Simulation summary

formula  space group  theory  remark  formation energy [eV per atom]
monoclinic CsK3Sc2In2O8  C2/m  r²SCAN  -  -2.36
monoclinic Ga6NP3As2  Pm  HSE06  doubtful: it includes the strain energy of another functional's geometry  -0.38
rhombohedral SrTiF6  R-3m  r²SCAN  -  -3.93
cubic ZrNbCo4  F-43m  PBEsol  -  -0.26